C1 Ge3 in P-3m1 was studied in LDA, where its elastic-constant Debye temperature T_D equals 416.9 K.

Mg2 O7 Zn5 in R3m was studied in PBEsol, where its elastic-constant Debye temperature T_D equals 427.8 K.

Au2 Cr1 In1 O4 in C2/m was studied in PET-OMat-S (machine-learned potential) (remark: not the ground state), where its elastic-constant Debye temperature T_D equals 284.7 K.

Within SevenNet-0 (machine-learned potential), Mo1 O10 Si2 W1 in P-1 is found to have an elastic-constant Debye temperature T_D of 429.4 K.

Within PBEsol, LaZnPN in R3m is found to have an elastic-constant Debye temperature T_D of 280.5 K.

Ca1 Mg7 O8 in P3m1 was studied in r2SCAN, where its elastic-constant Debye temperature T_D equals 535.6 K.

Within PBEsol, Ag1 Cu1 Sc1 Zn1 in F-43m is found to have an elastic-constant Debye temperature T_D of 241.7 K.

Within PBEsol, K3 O2 Rb1 in P-4m2 is found to have an elastic-constant Debye temperature T_D of 240.6 K.

Within PBEsol, Na1 Nb1 S3 in R-3 is found to have an elastic-constant Debye temperature T_D of 253.7 K.

WPt2Al in P4/mmm was studied in PBEsol, where its elastic-constant Debye temperature T_D equals 329.6 K.

Within PBEsol, In5N2PAs2 in R3m is found to have an elastic-constant Debye temperature T_D of 259.3 K.

Hf1 Mg1 O6 Sc2 in R-3 was studied in HSEsol, where its elastic-constant Debye temperature T_D equals 551.4 K.

Within PBEsol, TaMo7 in Cmmm is found to have an elastic-constant Debye temperature T_D of 424.8 K.

Within PBEsol, W2Ru3Ir3 in Amm2 is found to have an elastic-constant Debye temperature T_D of 478.2 K.

Within r2SCAN, O4 Sc1 V1 in Cmcm is found to have an elastic-constant Debye temperature T_D of 548.2 K.

B1 Ga1 N2 in P-4m2 was studied in PBEsol, where its elastic-constant Debye temperature T_D equals 937.9 K.